Simulation summary

When NaPaXe2Cl6 in Fm-3m is calculated with r2SCAN+rVV10, the formation energy per atom is -1.75 eV atom⁻¹.
We ran r²SCAN on CdAlSbTe in P3m1, no. 156 and found that its average volume per atom is 32.0 Å^3/atom.
When RbBr3 in Pnma is calculated with r²SCAN, the formation energy per atom is -1.06 eV atom⁻¹. Measurements on it find a formation enthalpy of -100 kcal/mol (298 K).
We ran r2SCAN+rVV10 on Zn2AlAsSe2 in Imm2, no. 44 and found that its magnetic moment is 0.00 μB/atom.
We ran r2SCAN, from the Fermi surface on YMo2Al4 in I4/mmm, no. 139 and found that its average plasma frequency is 3.53 eV.
When CaCu2Ge2 in I4/mmm, no. 139 is calculated with r²SCAN, the smallest unscreened plasma frequency for any polarisation direction is 5.47 eV, the highest Drude plasma frequency along any direction is 6.97 eV, the rms group velocity of electrons at the Fermi energy is 8.99 10⁵ m/s, the ρλ is 12.4 10⁻¹⁶ Ω m², the ρλ along the best axis is 9.6 10⁻¹⁶ Ω m² and the ρλ along the worst axis is 14.6 10⁻¹⁶ Ω m².
We ran r²SCAN on monoclinic Nb6C5 in C2/m, no. 12 and found that its width of the spectral range with hyperbolic behavior is 0.00 eV, its chroma is 6, its CIE L* is 81, its colour coordinate a* is 0.00, its b* is 6 and its lowest principal plasma energy is 3.37 eV.
When NbPtSn in P6_3/mmc, no. 194 is calculated with LDA, the magnetic moment is 0.00 μB/atom.